Simulation summary

Task: estimate the RPBE//r2SCAN+rVV10 result for the reaction SiH2(g) + Cl* → SiH2Cl* (insertion in a surface bond) at a surface Si atom on Cl-covered Si(110) (1.25 nm² cell) (remark: not checked against measurements; a structure isn't fully relaxed; includes the strain of a crowded layer).
Answer: ΔE_ads before reaction (negative if bound) -0.01 eV and ΔE_rxn from the separated reactants to the product -2.06 eV

Q: What does HSE06-D3(BJ)//r2SCAN+rVV10 give for the reaction O-Hf(C5H5)(NMe2)2* + MeOH → O-Hf(C5H5)(NMe2)(OMe)* + HNMe2 (co-reactant's ligand exchange; following O-H* + HfCp(NMe2)3 → O-Hf(C5H5)(NMe2)2* + HNMe2; the grafted Hf is bonded to one O of the surface) on α-cristobalite SiO2(101) with 4.9 Q3 silanols (single Si-OH) per nm² (1.63 nm² cell) (remark: not checked against measurements)?
A: The ΔE_ads before reaction (negative if bound) is -0.82 eV, the energy of reaction between isolated reactants and isolated products is -0.53 eV, the best-site reaction energy including product desorption, from separated reactants to separated products (best of the sites found) is -0.75 eV, the E(adsorbed products) − E(separated reactants), before desorption is -0.61 eV and the desorption energy of the volatile product is 0.08 eV.

Q: What does HSE06-D3(BJ)//r2SCAN+rVV10 with a ωB97M-V cluster correction give for the etch step (*Ge)(*GeH)2GeH + HF(g) → (*GeH)2GeHF + *GeH (HF breaking the Ge-Ge back bond) on Ge(110) surface with each topmost Ge atom bonded to one H atom (1.36 nm² cell) (remark: not checked against measurements)?
A: The energy of adsorption before reaction (negative = favourable) is -0.10 eV and the reaction energy ΔEr (product relative to isolated reactants) is 0.25 eV.